Within GGA-PBEsol, a neutral P vacancy (5-fold site) in Ca2Pt2Pd2P3 in I-4m2 (36-atom cell) (remark: doubtful: it relaxed to a cell whose proportions differ from the given one's by over 8%) is found to have a DOS within ~0.4 eV of EF of 0.409 states/eV per atom.
Within GGA-PBEsol, YGa6 in P4/nbm is found to have a DOS within ~0.4 eV of EF of 0.172 states/eV per atom.
Within GFN1-xTB (tight binding), substitutional Mo on the Nb site (Mo_Nb) (7-fold site) in Nb5 Se4 in #87 (1 in 15) (remark: doubtful: this method may have relaxed the cell to another structure than the given one) is found to have a DOS within ~0.4 eV of EF of 1.441 states/eV per atom.
Within MS0, Ba3 In1 O9 Ti2 in #164 is found to have a DOS within ~0.4 eV of EF of 0.423 states/eV per atom, a spin polarisation in the vicinity of the Fermi level of -47.97 % and a maximum atom-resolved spin moment of 0.211 μB.
Substitutional P on the Sb site (P_Sb) (site 1 of 3) in Ca2 Pd3 Sb4 Ti1 in #21 (1 in 12) was studied in MS-B86bl, where its DOS within ~0.4 eV of EF equals 0.413 states/eV per atom and its spin polarisation in the vicinity of the Fermi level equals 16.09 %.
Within GGA-PBEsol, Fe substituting for Al in TaCo2Al in Fm-3m (1 in 8) is found to have a DOS within ~0.4 eV of EF of 0.666 states/eV per atom, a spin polarisation in the vicinity of the Fermi level of -12.96 %, a cell spin magnetic moment of 18.6 μB and a maximum atom-resolved spin moment of 2.701 μB.
Within DFT-LDA, substitutional P on the O site (P_O) in anti-CdI2-type Ti2O (1 in 9) is found to have a DOS within ~0.4 eV of EF of 0.529 states/eV per atom.
MgCdCu3Si in P63mc was studied in HSE03 (remark: doubtful), where its DOS within ~0.4 eV of EF equals 0.190 states/eV per atom.
Within HSE03, substitutional Ni on the Ge site (Ni_Ge) (site 2 of 2) in C40 TaGe2 (16.7% Ni) is found to have a DOS within ~0.4 eV of EF of 0.469 states/eV per atom.
Substitutional Y on the La site (Y_La) in B1 La2 Pd1 Pt6 in #166 (1 in 8) was studied in r2SCAN+SOC, where its DOS within ~0.4 eV of EF equals 0.516 states/eV per atom.
Within HSE, B4 Cr1 Ta1 in #191 is found to have a DOS within ~0.4 eV of EF of 0.150 states/eV per atom, a spin polarisation in the vicinity of the Fermi level of 18.07 % and a maximum atom-resolved spin moment of 2.801 μB.
A15 V3Ge was studied in HSE, where its DOS within ~0.4 eV of EF equals 0.893 states/eV per atom.
Within HSE, a neutral Ta monovacancy (v_Ta) (site 2 of 2) in C3 Nb1 Ta1 V1 in #156 (48-atom cell) is found to have a DOS within ~0.4 eV of EF of 0.276 states/eV per atom.
Substitutional Pt on the Ir site (Pt_Ir) in Fe1 In1 Ir1 Ti1 in #216 (1 in 8) was studied in optB86b-vdW, where its DOS within ~0.4 eV of EF equals 0.466 states/eV per atom, its spin polarisation in the vicinity of the Fermi level equals 6.21 %, its cell spin magnetic moment equals 0.161 μB and its maximum atom-resolved spin moment equals 0.750 μB.
Mn2 Ni9 Pt1 in #65 was studied in rev-vdW-DF2, where its DOS within ~0.4 eV of EF equals 1.344 states/eV per atom, its spin polarisation in the vicinity of the Fermi level equals -17.26 % and its maximum atom-resolved spin moment equals 3.244 μB.
Within GGA-PBEsol, a neutral Ni monovacancy (V_Ni) in Ge1 Ni3 in #194 (24-atom cell) is found to have a DOS within ~0.4 eV of EF of 0.842 states/eV per atom.
A neutral Pt monovacancy (V_Pt) in Pt1 Si3 Y2 in #69 (24-atom cell) was studied in OFR2, where its DOS within ~0.4 eV of EF equals 0.369 states/eV per atom.
Within r²SCAN, Al3 Ni2 Ru2 Ti1 in #38 is found to have a DOS within ~0.4 eV of EF of 0.434 states/eV per atom.
Sc2ZrAl6 in P6/mmm was studied in GGA-PBEsol, where its DOS within ~0.4 eV of EF equals 0.379 states/eV per atom.
Within r²SCAN, substitutional Li on the Ag site (Li_Ag) (next to 2 Ag and 10 Pt) in Ag3 Pt5 in #65 (8.33% Li) is found to have a DOS within ~0.4 eV of EF of 0.767 states/eV per atom.
Cr1 Fe2 Ta4 V1 in #123 was studied in GGA-PBEsol, where its DOS within ~0.4 eV of EF equals 0.788 states/eV per atom, its spin polarisation in the vicinity of the Fermi level equals 6.49 %, its maximum atom-resolved spin moment equals 0.465 μB and its mixing enthalpy with respect to Pm-3m Ta2CrFe and Pm-3m Ta2VFe equals 8.780 meV/atom.
Ag1 F5 Fr1 in #12 was studied in TM (remark: doubtful: the k-points may have missed a band edge, or a crossing of bands), where its DOS within ~0.4 eV of EF equals 0.075 states/eV per atom.
A neutral S monovacancy (V_S) (site 3 of 3) in Nb1 S3 Se3 W2 in #156 (36-atom cell) was studied in DFT-LDA (remark: doubtful: the cells may differ in a second way, such as a distortion that only some of them made, so their differences needn't come from the stated change), where its DOS within ~0.4 eV of EF equals 0.299 states/eV per atom.
Within r²SCAN, substitutional Fe on the Pt site (Fe_Pt) (site 2 of 2) in Co4 Pd1 Pt3 in #123 (8.33% Fe) is found to have a DOS within ~0.4 eV of EF of 0.827 states/eV per atom, a spin polarisation in the vicinity of the Fermi level of -64.54 %, a cell spin magnetic moment of 41.3 μB and a maximum atom-resolved spin moment of 3.144 μB.
Fe1 Si1 Ti1 in #62 was studied in vdW-DF3-opt2, where its DOS within ~0.4 eV of EF equals 0.563 states/eV per atom.
Within HSE, a neutral Y monovacancy (V_Y) in Au2 Si2 Y1 in #139 (25-atom cell) is found to have a DOS within ~0.4 eV of EF of 0.237 states/eV per atom.
Within HSE, a neutral C vacancy (site 2 of 5) in TaNbC2 in P-1 (32-atom cell) is found to have a DOS within ~0.4 eV of EF of 0.292 states/eV per atom.
Pd5Au2Ag in Pbam was studied in MS-B86bl, where its DOS within ~0.4 eV of EF equals 1.113 states/eV per atom.
Co4 Ge2 Hf1 Si2 Ta2 in #71 was studied in HSE12s, where its DOS within ~0.4 eV of EF equals 0.323 states/eV per atom.
A neutral Zn monovacancy (V_Zn) (site 1 of 2) in Al1 Zn3 in #139 (32-atom cell) was studied in HSE, where its DOS within ~0.4 eV of EF equals 0.272 states/eV per atom.
A15 Ta3Sn was studied in HSE12, where its DOS within ~0.4 eV of EF equals 0.715 states/eV per atom.
Within GGA-PBEsol, Co1 Ru1 Ta1 in #74 is found to have a DOS within ~0.4 eV of EF of 1.301 states/eV per atom.